At the r²SCAN level, CdAl₄Sb₄Se in R3m, rhombohedral (+2.4% uniaxial deformation along [112̄0]) shows an average electron effective mass of 0.14 m_0.
According to LDA, ordered Mg₀.₅Zn₀.₅Se in R3m, rhombohedral has an average electron effective mass of 0.13 m_0.
At the LDA level, Cu₂Ga₂S₃Te in C2, monoclinic shows an average electron effective mass of 0.12 m_0.
At the LAK level, K₂CaH₄ in I4/mmm, tetragonal (remark: doubtful) shows an average electron effective mass of 0.87 m_0.
At the N12 level, BaSrTl₄Se₄ in P2/m, monoclinic shows an average electron effective mass of 0.45 m_0.
At the r2SCAN-L level, K₄WO₅ in I4, tetragonal (+2% biaxial strain in (110), no Poisson relaxation) shows an average electron effective mass of 0.72 m_0.
At the r²SCAN level, Rb₂SeI₆ in Fm3̄m, cubic shows an average electron effective mass of 0.25 m_0.
At the r2SCAN+D3(BJ) level, ScHI₂ in R3m, rhombohedral shows an average electron effective mass of 1.07 m_0.
According to LDA, NaCu₂VS₄ in P4̄2m, tetragonal (+1.2% uniaxial deformation along [110]) has an average electron effective mass of 2.51 m_0.
According to TASK, Na₃VTe₄ in P4̄3m, cubic has an average electron effective mass of 3.52 m_0.
According to HSE06, C14H14NiO16 in P-1 has an average electron effective mass of 2.24 m_0.
At the PBEsol level, CaCu₂SiSe₃Te in Amm2, orthorhombic (Cm atomic arrangement with 41% mixed pairs) shows an average electron effective mass of 0.16 m_0.